Simulation summary

diamond-cubic Ge (Fd-3m), vacancy of Ge, at the measured lattice, charge -3, spin 1/2, about C1 symmetry, nucleus: Ge with 4 Ge at 2.45 to 2.48 Å, 7.53 Å from the atom with the most spin / HSE06 (remark: probably depends on the cell's size; sensitive to the k-mesh; the isotropic part lacks core polarization) / ⁷³Ge isotropic HF parameter a: -8.35 MHz / uniaxial part (A∥ − A_iso)/2 of the Ge-73 hyperfine tensor: -1.94 MHz
freestanding (210)-oriented film of rocksalt MgO (Fm-3m, 14 cation layers thick), bare / one-shot HSE06 on r2SCAN+rVV10 orbitals and geometries (remark: this method missed its lab check; the k-mesh can miss a band edge) / ionisation energy from the bulk band edge (mean of both faces): 6.38 eV
β-silicon nitride (P63/m), substitutional Ge impurity at the Si site, neutral, 1e20 defects/cm³, averaged over directions / r2SCAN + T-matrix and Boltzmann transport (remark: this method missed its lab check; this method makes the pure crystal's conductivity far too high) / κ_lat at 300 K with the defects modeled as pure mass disorder: 123 W m⁻¹ K⁻¹ / κL (300 K, defect IFC perturbation only): 176 W m⁻¹ K⁻¹
wurtzite GaN (P63mc), Si on N's site, charge -1, no free-carrier scattering, averaged over directions / HSE06 (partly with r2SCAN force constants) + T-matrix and Boltzmann transport (remark: the same calculation in r2SCAN missed its lab check on dopants that give free carriers; the defect's scattering is probably a little low; the change in the bonds probably reaches beyond the atoms calculated) / kL (300 K, defect conc. 1e17 cm⁻³): 238 W m⁻¹ K⁻¹ / kL (300 K, defect conc. 1e18 cm⁻³): 235 W m⁻¹ K⁻¹ / lattice thermal conductivity at 300 K for a defect concentration of 1 × 10¹⁹ cm⁻³: 211 W m⁻¹ K⁻¹ / lattice heat conductivity for 1 × 10²⁰ defects per cubic centimetre at 300 K: 129 W m⁻¹ K⁻¹ / lattice thermal conductivity at 300 K for a defect concentration of 1 × 10²¹ cm⁻³: 51.4 W m⁻¹ K⁻¹